crystal & space group & case & theory & remark & result \\
\hline
Zn(CH2CH3)2 on a clean GaP(110) slab & - & coverage 0.80 per nm², reacted: split into ZnC2H5 (on P) and C2H5 (on Ga), 1 Zn-C bond opened & rev-vdW-DF2//r2SCAN+rVV10 & the same calculation in r2SCAN+rVV10 missed its lab check; other products may be lower & reactive chemisorption energy, gas-phase reference (negative = exothermic) -1.55 eV \\
one Au adatom on the Al(111) surface biaxially compressed by 3% & - & - & transition-state theory on PBEsol with r2SCAN+rVV10's prefactor & not checked against measurements & surface-diffusion hop rate per path, lowest-barrier direction, 25 °C 3.3e+10 s⁻¹ \\
reaction WO2Cl2* + Si* → WO2Cl* + SiCl* on Si-terminated tetragonal WSi2(112) precovered with 12.9 O per nm² & - & 1.24 nm² cell & harmonic transition-state theory on rev-vdW-DF2 & this method missed its lab check on clean surfaces' barriers; the surface itself rearranges; the layer rearranges into a higher form than its reference, and a lower one may exist; an adsorbed state may be short-lived; the barrier may be far too high, as the path may not begin at the reactant's lowest pose; may include a further rebuilding of the surface; only an estimate, as no saddle converged & log10(k$_{rev}$/s⁻¹) at 300 °C, per site at unit coverages -25.0 \\
single interstitial W atom in a-In$_{2}$O$_{3}$ & - & charge +6, mean over cells & r2SCAN+rVV10 on r2SCAN geometries & not checked against measurements; a learned potential made the glass; a saddle is unconfirmed; a lower path may be missing & migration barrier over 10 Å from the lowest-energy site 6.81 eV \\
polar orthorhombic (Pca21) Hf0.75Zr0.25O2 with Al on 6.25% of the cation sites and compensating vacancies on 1.56% of the O sites & - & stress-free, one quasi-random Hf23Zr7Al2O63 cell & HSE06 hybrid DFT & not checked against measurements & calculated E$_{gap}$ (counting any defect levels) 5.31 eV \\
adsorbate-free rutile-type SnO$_{2}$(110) & - & ordered monolayer of the thiol C11H22S (R-SH → RS* + H*, R = undec-10-enyl, H* on a surface anion), 2.33 molecules per nm², 1 per cell & BEEF-vdW on rev-vdW-DF2 geometries & this kind of calculation missed its lab check; sensitive to the slab's thickness; such changes were mostly too negative & ΔΦ (vacuum level shift, no band bending) -0.85 eV \\
β-silicon nitride & - & C$_{\mathrm{Si}}$-V$_{\mathrm{N}}$ pair, on the N site with 3 Si neighbours at a mean 1.73 Å, net spin 0 μB at charge +1 and 1 μB at charge 0 & r2SCAN meta-GGA & such barriers missed their lab check, and real ones can be far lower & classical barrier for hole capture at charge state 0 (configuration-coordinate diagram) 0.44 eV; activation barrier for capture of a hole at charge 0, Marcus model 0.54 eV \\
reaction Si(CH3)(N(C(CH3)(NCH3))(CH3))* → SiN(C(CH3)(NCH3))(CH3)* + CH3* on Ni(111) & - & - & RPBE//rev-vdW-DF2 & not checked against measurements & ΔE$_{r}$ (each adsorbed species calculated separately) 0.21 eV \\
Ti-for-Ni substitution at the (111) twin interface in MnP-type NiSi & - & substituting on the most open Ni site, one solute atom per 1.14 nm² & r2SCAN meta-GGA & not checked against measurements & segregation energy from substitutional solution in the NiSi bulk (negative when the solute is bound) -1.51 eV \\
amorphous SrTiO3 & - & reaction Ti-O + H2 → Ti-H + H-O of one molecule with one Ti-O bond, at one 1.99 Å bond picked as typical, with the attacked Ti bonded to 5 O, and the leaving O to 2 Ti and 2 Sr at angles of 86°, 97° and 101° to the bond & PBE0-D3(BJ) on r2SCAN+rVV10 geometries & barely checked against measurements; a learned potential made the glass; other bonds change too; probably about 0.2 eV too low, to judge by coupled cluster on molecules; the search is unsure in glasses with a metal; reducing the cations instead may be far more favourable; includes the molecule's move from another atom, where it may react more easily & activation energy E$_{a}$ from the lowest-energy pre-reaction state at the bond 1.24 eV \\
h-boron nitride & P6$_{3}$/mmc, #194 & C$_{\mathrm{B}}$-C$_{\mathrm{B}}$ pair, at the measured lattice, charge +1, spin 1/2, about C2v symmetry, nucleus: B with 3 N at 1.43 to 1.47 Å, 2.51 Å from the atom with the most spin, mean of 2 alike & HSE06 hybrid DFT & in a test radical the isotropic part was over 25% off the all-electron value & A(¹¹B) principal value (smallest in magnitude) -0.54 MHz; principal ¹¹B hyperfine coupling constant with the second-largest absolute value 0.82 MHz; largest-magnitude principal value of A(¹¹B) -2.62 MHz; core spin-polarisation contribution to the ¹¹B Fermi contact term -1.55 MHz \\
single Ar atom inserted into amorphous Ti$_{35}$Si$_{22}$N$_{43}$ & - & in one cell, at the most stable site, with nearby atoms Ti 2.83, N 2.90, N 2.91, N 3.03, Ti 3.15, N 3.21, Si 3.25, Ti 3.46 Å away & r2SCAN meta-GGA & a learned potential made the glass & Ar net atomic charge (Bader partitioning) -0.07 e; estimated argon partial volume v_Ar 9.5 Å³; largest displacement of any host atom (here Si) 0.70 Å \\
the aqueous cleavage of the Si-H bond of SiH-H on an edge of a ten-atom cage cut from silicon and capped with H, as on a (100) face (a cluster model of silicon) by OH⁻ with N(CH3)4⁺ & - & 3 further explicit waters, etchant at 1 mol/L, its parts already together, an alternative to the lowest path found, associative path & r2SCAN-D4/SMD//B3LYP-D4 & this method missed its lab check & activation free energy at 25 °C (largest rise from the reactants or any earlier minimum) 51.6 kJ/mol \\
bare Pt(111) & - & surface Pt atom (bonded to 9 Pt, and to Mo of the adsorbate; 0.2 Å above the adsorbate-free surface's top heavy atom) beside the adsorbed product of the step MoF6 → MoF5* + F*, coverage 0.94 per nm² & PBEsol ΔSCF on r2SCAN+rVV10 geometries & its lab check passed, but had no case like this; the program warned about the relaxation's electronic state; the product may have lower forms & Pt 4f7/2 core-level binding energy relative to E$_{F}$ (calibrated against one experimental peak) 71.57 eV; ΔE$_{B}$(Pt 4f7/2) relative to the substrate line 0.51 eV \\
molecule of O$_{2}$ occupying an interstice in an amorphous oxide of Ga and Zn in the atomic ratio 5:1 & - & at a site beside a void where it rests at charge 0 as a triplet O2 molecule, with O bonded to no metal, and O bonded to no metal & DD-PBE0 & a learned potential made the glass; not checked against measurements, and a related check on crystals missed; one site in one model & correlation energy U 0.67 eV \\
hydroxylated α-Al$_{2}$O$_{3}$ (0001) with a bridging OH density of 15.3 nm⁻² & - & reaction O-H* + SiMe2(OMe)2 → O-SiMe2(OMe)* + MeOH (first ligand exchange), 1.37 nm² cell & r2SCAN+rVV10 & this method missed its lab check on barriers; a higher saddle may lie on the way & reaction barrier with respect to the adsorbed initial state 1.34 eV; saddle-point energy relative to the reactant asymptote 0.52 eV; ΔE‡_rev (adsorbed products → TS) 1.36 eV; overall ΔE‡ including the desorption step (greatest rise from any state to any that follows it) 1.34 eV \\
amorphous gallium zinc oxide with an atomic Ga:Zn ratio of 1:2 & - & Zn atom (with a share of the trapped electrons; neighbours O at 1.94, 1.99 and 2.11 Å; nearest metal Ga at 2.40 Å; 1.74 Å from the defect) at an O vacancy with one H 3.8 Å away (charge -1; as H on metal; the missing O was bonded to 2 Ga and 1 Zn; the metals nearest to the vacant site are Zn at 1.7 Å, Ga at 1.8 Å, Zn at 2.1 Å, Zn at 2.4 Å and Zn at 2.8 Å) & LAK ΔSCF on r2SCAN geometries & not checked against measurements; a learned potential made the glass; metals trap two of the electrons, and in HSE06 such forms are almost never as stable as charge +1; without the cell's charged background, about 0.2 eV higher per unit of positive charge & ΔBE(Zn 2p) relative to the Zn mean in the defect-free film -0.25 eV \\
amorphous indium zinc oxide with an atomic In:Zn ratio of 1:3 & - & Zn atom (bonded to 4 O; to 5 O without the defect; 3.28 Å from the defect) at interstitial H (charge -1; as a hydroxyl; nearest metals Zn at 2.4 Å, Zn at 2.7 Å, Zn at 2.7 Å, In at 2.8 Å and In at 2.9 Å) & r2SCAN meta-GGA & such values missed their lab check; a learned potential made the glass; it may ionize in a larger cell; metals trap two of the electrons, and in HSE06 such forms are almost never as stable as charge +1; includes a lasting rearrangement of the glass & C_Q(⁶⁷Zn) -21.2 MHz; quadrupole asymmetry parameter η 0.59 \\
4H-SiC & P63mc & C on Si's site next to C on Si's site, 4H polytype, charge +1, spin 1/2, on the quasi-cubic site of Si and the quasi-cubic site of Si, about C1 symmetry, nucleus: Si with 4 C at 1.88 to 1.92 Å, 4.29 Å from the atom with the most spin & HSE06 hybrid DFT & the isotropic part lacks core polarization & smallest-magnitude principal value of the ²⁹Si hyperfine tensor -16.3 MHz; intermediate-magnitude principal value of the ²⁹Si hyperfine tensor -16.6 MHz; largest-magnitude principal value of the ²⁹Si hyperfine tensor -24.7 MHz \\
tantalum nitride & Fm$\bar{3}$m, #225 & random substitution of nitrogen by chlorine, 12.0 per 100 lattice sites, or 24% of the N sites & r2SCAN on PBEsol geometries & the perfect host distorts too; the lattice partly rebuilt itself on relaxing; a cell changed shape, which a film might not allow; not fully relaxed & approximate relative contribution of tantalum to the PDOS at E$_{F}$ 89 %; approximate relative contribution of nitrogen to the PDOS at E$_{F}$ 9 %; approximate relative contribution of chlorine to the PDOS at E$_{F}$ 2 % \\
Ir(111) with no preadsorbed species & - & band of the bend of IrH bonded to 9 Ir (the lower in wavenumber of 2 such; 3 modes per cell) at the reacting site after the step H2 → H* + H* (H2 dissociates at a bond to H), 1.0 nm² cell & r2SCAN+rVV10 & such values missed their lab check in r2SCAN+rVV10; the product may have lower forms & intensity-weighted centroid of the harmonic frequencies 400 cm^-1; harmonic wavenumber ν̃ of the deuterated analogue (D instead of H) 284 cm^-1 \\
single Ni adatom on the bare wurtzite ZnO(10$\bar{1}$0) surface & - & - & rev-vdW-DF2 & the same calculation in r2SCAN+rVV10 missed its lab check on metal adatoms; the adatom is metastable, as it's lower once it enters or rearranges the surface; the program warned about an electronic state & adatom adsorption energy E$_{ads}$ (gas-phase atom as zero, negative if bound) -2.536 eV \\
water attack on cluster-modeled SiO$_{2}$ (Si(OSiH$_{3}$)F$_{2}$-OSiH$_{3}$) with Si-O bond rupture in aqueous solution & - & 1 further explicit water, in pure water, an alternative to the lowest path found, associative path & ωB97M-V/C-PCM//B3LYP-D4 & this method missed its lab check & activation free energy at 25 °C (largest rise from the reactants or any earlier minimum) 84.0 kJ/mol \\
monoclinic HfO$_{2}$($\bar{1}$11) hydroxylated to 2.3 bridged and 2.3 terminal OH groups/nm² & - & O atom (bonded to C, and to 2 Hf of the surface) of intact adsorbed Cr(CO)6, coverage 0.76 per nm² & HSE06 ΔSCF on r2SCAN+rVV10 geometries & its lab check passed, but had no case like this; a bond of the surface opens; less sure, as electrons probably drifted into a level that the hole pulls down & E$_{B}$(O 1s) (adsorbate-free surface E$_{vac}$ = 0, calibrated to one experimental line) 536.75 eV; ΔE$_{B}$(O 1s) relative to the substrate line 1.56 eV \\